DFT results

| crystal | theory | remark | bond strength (BDE, 0 K) [eV] |
|---|---|---|---|
| gas-phase V(OH)$_{4}$ fragmentation yielding V(OH)$_{3}$ and OH | r2SCAN-D4//ωB97X-D3(BJ) | not checked against measurements | 4.18 |
| reaction TaF$_{3}$(OH)(g) → TaF$_{2}$(OH)(g) + F(g) | CCSD(T)//ωB97X-D3(BJ) | not checked against measurements | 5.64 |